DFT results

amorphous InGaZnO₄, O atom (bonded to 1 In, 1 Ga and 3 Zn; 2.63 Å from the defect) at interstitial H (charge -1; as H on metal; nearest metals Zn at 1.7 Å, Zn at 1.8 Å, In at 2.2 Å, Zn at 2.5 Å and In at 3.2 Å)
functional: LAK on r2SCAN geometries
remark: such values missed their lab check; a learned potential made the glass; usually not the lowest form at this charge
¹⁷O QCC (C_Q): -2.38 MHz

a-In–Ga–Zn–O with cation ratio In:Ga:Zn = 3:1:1, O atom (bonded to 1 In, 1 Ga and 1 Zn; 2.92 Å from the defect) at an O vacancy (charge +2; the missing O was bonded to 2 In and 2 Zn; nearest metals Zn at 2.2 Å, Zn at 2.7 Å, In at 2.9 Å, Ga at 3.1 Å and Ga at 3.1 Å)
functional: HSE06 on r2SCAN geometries
remark: such values missed their lab check; a learned potential made the glass
¹⁷O QCC (C_Q): 6.19 MHz

amorphous In-Zn mixed oxide with a molar In-to-Zn ratio of 1:1, O atom (bonded to 2 In and 2 Zn; 2.96 Å from the defect) at interstitial H (charge -1; as H on metal; nearest metals In at 1.8 Å, In at 2.0 Å, In at 2.9 Å, In at 2.9 Å and In at 3.0 Å)
functional: HSE06 on r2SCAN geometries
remark: such values missed their lab check; a learned potential made the glass; usually not the lowest form at this charge
¹⁷O QCC (C_Q): -1.86 MHz

amorphous In-Ga mixed oxide with a molar In-to-Ga ratio of 1:5, O atom (bonded to 2 In and 1 Ga; 3.40 Å from the defect) at an O vacancy holding two H (charge 0; as two H on metals; the missing O was bonded to 1 In and 3 Ga; nearest metals Ga at 2.1 Å, Ga at 2.1 Å, In at 2.3 Å, Ga at 2.8 Å and In at 3.5 Å)
functional: r²SCAN
remark: such values missed their lab check; a learned potential made the glass
¹⁷O QCC (C_Q): 5.53 MHz
quadrupolar asymmetry parameter ηQ: 0.66

amorphous In₂O₃, O atom (bonded to 4 In; 3.09 Å from the defect) at interstitial H (charge -1; as H on metal; nearest metals In at 1.9 Å, In at 2.0 Å, In at 2.8 Å, In at 2.8 Å and In at 3.3 Å)
functional: r²SCAN
remark: such values missed their lab check; a learned potential made the glass; usually not the lowest form at this charge
¹⁷O QCC (C_Q): 1.13 MHz
quadrupolar asymmetry parameter ηQ: 0.78

amorphous In-Zn mixed oxide with a molar In-to-Zn ratio of 5:1, O atom (bonded to 3 In at 1.99 to 2.08 Å), undefected host, quenched structure no. 1
functional: LAK on r2SCAN geometries
remark: such values missed their lab check; a learned potential made the glass
¹⁷O QCC (C_Q): 4.72 MHz

a-In–Ga–Zn–O with cation ratio In:Ga:Zn = 3:1:2, O atom (bonded to 3 In and 1 Zn; 2.53 Å from the defect) at interstitial H (charge -1; as a hydroxyl; nearest metals In at 2.6 Å, In at 2.7 Å, In at 3.0 Å, In at 3.0 Å and In at 3.1 Å)
functional: HSE06 on r2SCAN geometries
remark: such values missed their lab check; a learned potential made the glass; the structure isn't a minimum in HSE06; it may ionize in a larger cell; metals trap two of the electrons, and in HSE06 such forms are almost never as stable as charge +1; includes a lasting rearrangement of the glass
¹⁷O QCC (C_Q): -1.71 MHz

a-In–Ga–Zn–O with cation ratio In:Ga:Zn = 1:1:4, O atom (bonded to 2 Ga and 1 Zn at 1.85 to 2.06 Å), undefected host, quenched structure no. 2
functional: LAK on r2SCAN geometries
remark: such values missed their lab check; a learned potential made the glass
¹⁷O QCC (C_Q): -3.52 MHz

amorphous In-Ga mixed oxide with a molar In-to-Ga ratio of 1:1, O atom (bonded to 2 In and 1 Ga at 1.84 to 2.38 Å), undefected host, quenched structure no. 3
functional: r2SCAN with semicore states
remark: such values missed their lab check; a learned potential made the glass
¹⁷O QCC (C_Q): 5.59 MHz

a-In–Ga–Zn–O with cation ratio In:Ga:Zn = 1:1:2, O atom (of a hydroxyl; neighbours Zn at 1.91 Å (which has 4 O), Zn at 2.05 Å (5 O); H at 0.966 Å; 0.97 Å from the defect) at interstitial H (charge -1; as a hydroxyl; nearest metals Zn at 2.5 Å, Zn at 2.6 Å, Ga at 2.9 Å, In at 3.4 Å and Ga at 3.5 Å)
functional: LAK on r2SCAN geometries
remark: such values missed their lab check; a learned potential made the glass; metals trap two of the electrons, and in HSE06 such forms are almost never as stable as charge +1; the sign means little, as η is near 1
¹⁷O QCC (C_Q): -7.21 MHz
quadrupolar asymmetry parameter ηQ: 0.96

amorphous Ga₂O₃, O atom (bonded to 3 Ga; 2.41 Å from the defect) at interstitial H (charge -1; as H on metal; nearest metals Ga at 1.6 Å, Ga at 2.0 Å, Ga at 2.7 Å, Ga at 2.8 Å and Ga at 3.2 Å)
functional: r²SCAN
remark: such values missed their lab check; a learned potential made the glass; usually not the lowest form at this charge
¹⁷O QCC (C_Q): 5.60 MHz
quadrupolar asymmetry parameter ηQ: 0.23

amorphous Ga-Zn mixed oxide with a molar Ga-to-Zn ratio of 1:2, O atom (bonded to 2 Ga and 1 Zn; to 2 Ga and 2 Zn without the defect; 3.54 Å from the defect) at interstitial H (charge -1; as H on metal; nearest metals Ga at 1.6 Å, Zn at 1.8 Å, Zn at 2.8 Å, Ga at 2.9 Å and Ga at 2.9 Å)
functional: r²SCAN
remark: such values missed their lab check; a learned potential made the glass; usually not the lowest form at this charge; the sign means little, as η is near 1
¹⁷O QCC (C_Q): 2.53 MHz
quadrupolar asymmetry parameter ηQ: 0.94

a-In–Ga–Zn–O with cation ratio In:Ga:Zn = 4:2:3, O atom (bonded to 4 In; 3.23 Å from the defect) at an O vacancy (charge +2; the missing O was bonded to 2 In, 1 Ga and 1 Zn; nearest metals Zn at 2.0 Å, In at 2.3 Å, In at 2.4 Å, Ga at 2.5 Å and Ga at 2.7 Å)
functional: LAK on r2SCAN geometries
remark: such values missed their lab check; a learned potential made the glass
¹⁷O QCC (C_Q): 3.38 MHz

amorphous In-Zn oxide (In:Zn = 1:5), O atom (bonded to 4 Zn at 1.94 to 2.05 Å), defect-free, quenched sample 2
functional: LAK on r2SCAN geometries
remark: such values missed their lab check; a learned potential made the glass; the sign means little, as η is near 1
¹⁷O QCC (C_Q): 2.03 MHz

a-In–Ga–Zn–O with cation ratio In:Ga:Zn = 1:3:2, O atom (bonded to 1 In, 1 Ga and 1 Zn at 1.81 to 2.04 Å), undefected host, quenched structure no. 1
functional: r²SCAN
remark: such values missed their lab check; a learned potential made the glass
¹⁷O QCC (C_Q): 4.47 MHz
quadrupolar asymmetry parameter ηQ: 0.74

amorphous In-Zn mixed oxide with a molar In-to-Zn ratio of 1:3, O atom (bonded to 4 Zn; 3.78 Å from the defect) at interstitial H (charge -1; as a hydroxyl; nearest metals Zn at 2.2 Å, In at 2.4 Å, Zn at 2.5 Å, In at 2.6 Å and Zn at 2.6 Å)
functional: r²SCAN
remark: such values missed their lab check; a learned potential made the glass; it may ionize in a larger cell; metals trap two of the electrons, and in HSE06 such forms are almost never as stable as charge +1; includes a lasting rearrangement of the glass
¹⁷O QCC (C_Q): -2.26 MHz
quadrupolar asymmetry parameter ηQ: 0.34